Calculated properties

With WC, we obtain for monoclinic Al3In5P7As (space group Cm) (ε_biax = -3% in the (001) plane) a theoretical smallest direct gap of 1.189 eV.
Calculations on Ga2S2Se (space group Imm2) (+2.4% biaxial strain in the (100) plane) with HSE06@PBE yield a theoretical smallest direct gap of 1.427 eV.
Calculations on tetragonal Al2LuLaO6 (space group I-42m) with r²SCAN yield a theoretical smallest direct gap of 4.405 eV.
With LDA, we obtain for IrHf2NbO8 (space group Cmm2) (-2.4% uniaxial strain along [100]) a theoretical smallest direct gap of 0.578 eV.
With B3LYP, we obtain for tetragonal CuLi3O3 (space group P42/mnm) a theoretical smallest direct gap of 3.210 eV.
Calculations on NaLiTa2Se6 (space group R32) with PBEsol0 (remark: doubtful: a single step from semilocal orbitals may not be sound here) yield a theoretical smallest direct gap of 0.691 eV.
With HSE06, we obtain for cubic InCuCs2Br6 (space group Fm-3m) a theoretical smallest direct gap of 0.364 eV.
Calculations on 15R-zinc sulphide with mBJ yield a theoretical smallest direct gap of 3.768 eV. Experimentally, ZnS (zincblende, F-43m) has a band gap of 3.68 eV (300 K).
With HSE06, we obtain for cubic B3AlN4 (space group P-43m) a theoretical smallest direct gap of 5.013 eV.
With r²SCAN, we obtain for trigonal Y2Ge2O5 (space group P-3m1) a theoretical smallest direct gap of 1.139 eV.
With GGA-PBEsol, we obtain for trigonal AlGa5As5P (space group P3m1) a theoretical smallest direct gap of 0.649 eV.
Calculations on monoclinic ordered CaBr1.5Cl0.5 (space group Pm) (uniaxial strain ε = +2.4% along [001]) with HSE06@PBE yield a theoretical smallest direct gap of 5.965 eV.
Calculations on orthorhombic ordered Ge1.5Si1.5N4 (space group Imm2) (+2.25% (100) biaxial strain, out-of-plane dimension fixed) with LDA yield a theoretical smallest direct gap of 1.874 eV.
With HSE06@PBE, we obtain for cubic perovskite calcium zirconium oxide (at p = 4.5 GPa) a theoretical smallest direct gap of 5.667 eV.
Calculations on monoclinic ordered Ge0.875Si0.125 (space group Cm) with r²SCAN yield a theoretical smallest direct gap of 0.562 eV.
Calculations on a sheet of BiSbSe3 with PBE0@PBE yield a theoretical smallest direct gap of 1.880 eV.